compound & symmetry & system & method & remark & result \\
\hline
Ba4AlFeNb2O12 & Amm2 & +4.5% uniaxial strain along [010] & DFT-PBE & - & mean lateral strain ε_lat -1.413 % \\
Cl8 Hf3 Na2 & R3m, No. 160 & - & rev-vdW-DF2 & - & m_e* 0.74 m0 \\
Cd1 O6 Si2 Zn1 & R3, No. 146 & - & DFT-PBE & - & calculated minimum direct band gap 3.226 eV \\
Cd1 Mg1 S1 Se1 & Pmm2, No. 25 & - & revPBE & - & m_e* 0.18 m0 \\
scandium aluminate (ScAlO3) & C2/m, No. 12 & -2.25% equibiaxial strain in (001), other strain components zero & DFT-r2SCAN & - & calculated minimum direct band gap 4.674 eV \\
Nb1 O6 Sr2 Ti1 & P4/mmm, No. 123 & - & DFT-PBE & - & crystallographic density D_x 5.330 g/cc; ⟨d_NN⟩ 2.146 angstrom; lattice constant a 4.004 angstrom; lattice parameter c 8.005 angstrom; average distance from the Nb site to its 6 nearest neighbors 2.006 angstrom \\
HZO (HfZrO4) & P-4m2, No. 115 & - & DFT-r2SCAN & without LO-TO splitting & ω_max(Γ) 666 1/cm \\
Cu1 Rh4 Ta2 Ti3 & P4mm, No. 99 & - & MACE-MPA-0 (machine-learned potential) & - & elastic stiffness constant C44 70.56 GPa; ν (Hill average) 0.361; speed of sound (longitudinal, polycrystalline) 5.034 km/s; transverse elastic wave velocity in the polycrystal 2.345 km/s; Debye temperature from elastic wave velocities 317.6 K \\
Hg1 Y1 & Pm-3m, No. 221 & - & WC & doubtful: the average over energy may be far from the value at the Fermi level itself, and can even change the other way & electronic DOS in a window of about ±0.2 eV centered on the Fermi energy 1.134 states/eV per atom \\
Hf1 S5 W1 & I4mm, No. 107 & P = 2 GPa & PET-OMAD-S (machine-learned potential) & - & volume per atom 32.3 Å³ per atom \\
Li1 Na1 O1 & P6_3/mmc, No. 194 & - & HSE06@PBE & - & calculated band gap 4.47 eV \\
Al2PAs & R3m & +1% biaxial strain in the (0001) plane, other dimensions held & DFT-PBEsol & - & strain energy 2.493 meV atom⁻¹; ⟨σ_∥⟩ (tension positive) 1.872 GPa \\